Calculated properties

Calculations on the rhombohedral Al2O3(01-12)/rhombohedral CdCN2(01-12) interface with r2SCAN+rVV10 with HSE06 band edges yield a valence-band edge of Al2O3 above that of CdCN2 of -1.58 eV and a conduction-band edge of Al2O3 above that of CdCN2 of 3.02 eV. Calculations on ZrO2 covered by Ni3Si with r2SCAN (remark: a learned potential made the glass) yield a separated-electrode WF of 4.403 eV and an unrelaxed interfacial separation energy per unit area of 1.814 J/m². Calculations on monolayer BiOCl on TiC(100) with r2SCAN+rVV10 with HSE06 band edges (remark: this method failed a lab check: a barrier's change between two contacts, against spectra) yield a hole barrier height of 3.624 eV. With r2SCAN with HSE06's opening, we obtain for amorphous SiO2/largely crystalline HfO2 with a mixed oxide layer of 75% Tb and 25% Sc (remark: a learned potential made the glass; 4f levels left out) a theoretical VBM-to-CBM gap of the slab of 4.939 eV. Calculations on Zn0.875Cd0.125Se0.3125Te0.6875/In0.4375Al0.4375Ga0.125As0.375P0.125Sb0.5, coherently strained to (110)-oriented ZnTe with HSE06 with spin–orbit coupling (remark: this method failed a lab check: barrier for electrons) yield a conduction-band edge of In0.4375Al0.4375Ga0.125As0.375P0.125Sb0.5 above that of Zn0.875Cd0.125Se0.3125Te0.6875 of -0.168 eV. With r2SCAN with HSE06 band edges, we obtain for Al2O3 covered by crystalline TaZrN2 (remark: a learned potential made the glass; doubtful) a hole barrier height of 3.62 eV. Calculations on trigonal TiTe2(0001) with a hexagonal NbN(10-11) overlayer with r2SCAN+rVV10 yield a work of separation of 1.79 J/m², a shortest nearest-neighbour distance across the interface of 2.83 angstrom and a work function of NbN minus that of TiTe2 of -1.21 eV. Calculations on a Fe(110)/BaO-terminated BaSnO3(001) (cubic perovskite structure) stack with r2SCAN+rVV10 yield an equilibrium interface separation deq of 2.45 angstrom. Calculations on Be in place of In at the interface of Au(001) on InP(001) (1.43×10¹⁴ per cm²) with r2SCAN (remark: an idealized interface; this method failed its lab check on Si and Ge) yield a ΔSBH for electrons (doped − undoped) of 0.48 eV. With r2SCAN with HSE06's opening, we obtain for amorphous SiO2/largely crystalline HfO2 with an oxide layer of 10.9×10¹⁴ cations/cm², of which 50% are In and 50% are La (remark: a learned potential made the glass; this method failed its lab check) a theoretical VBM-to-CBM gap of the slab of 4.141 eV. With r2SCAN, we obtain for WP2 on c-BN(110) an interface energy per unit area of 4.16 J/m². With r2SCAN, we obtain for Nb2Se3 on a Si(111) substrate an interface energy per unit area of 0.79 J/m².